F-43m BAs with [S_As] = 2.3×10²¹ cm⁻³ (6.25% of As sites), periodic dopants in charge state q = 0, undoped lattice parameters from r2SCAN, w/o SOC; HSE06 on r2SCAN geometries (remark: not checked against measurements); shift of the valence band maximum on doping, referenced to the host atomic cores -0.162 eV; unfolded spectral weight of the valence band maximum 97 %; fraction of the valence band edge state on sulfur 2.2 %; CBM energy of the doped crystal relative to the pristine CBM, after alignment at the host cores -0.190 eV; spectral weight retained by the conduction band edge 97 %; S character at the bottom of the conduction band 7.0 %
F-43m InSb containing 2.3×10²⁰ cm⁻³ of Zn_In defects (1.56% of In sites), periodically arranged neutral impurities, cell dimensions from r2SCAN+rVV10 for the undoped crystal, no spin-orbit interaction; r2SCAN meta-GGA (remark: not checked against measurements); shift of the valence band maximum on doping, referenced to the host atomic cores 0.025 eV; unfolded spectral weight of the valence band maximum 99 %; fraction of the valence band edge state on zinc 0.5 %; CBM energy of the doped crystal relative to the pristine CBM, after alignment at the host cores 0.024 eV; spectral weight retained by the conduction band edge 100 %; Zn character at the bottom of the conduction band 0.5 %
GaAlAs2 (P-4m2) with O on 6.25% of the As sites (1.4×10²¹ cm⁻³), ordered alloy, periodic array of neutral dopants, at the undoped r2SCAN lattice, site symmetry mm2, no spin-orbit coupling; HSE06 on r2SCAN geometries (remark: not checked against measurements; another form is close in energy, and other methods may prefer it); shift of the valence band maximum on doping, referenced to the host atomic cores -0.162 eV; unfolded spectral weight of the valence band maximum 81 %; fraction of the valence band edge state on oxygen 1.6 %; minority-spin VBM minus majority-spin VBM 0.026 eV
Mg-doped 3C-SiC (F-43m) with 3.12% of the C sites substituted (1.5×10²¹ cm⁻³), ordered doping, neutral 3m-symmetry centers, lattice parameters constrained to undoped r2SCAN values, excluding spin-orbit coupling; TASK on r2SCAN geometries (remark: not checked against measurements; another form is close in energy, and other methods may prefer it); shift of the valence band maximum on doping, referenced to the host atomic cores -0.189 eV; unfolded spectral weight of the valence band maximum 78 %; fraction of the valence band edge state on magnesium 0.3 %; CBM energy of the doped crystal relative to the pristine CBM, after alignment at the host cores 0.016 eV; spectral weight retained by the conduction band edge 80 %; Mg character at the bottom of the conduction band 3.0 %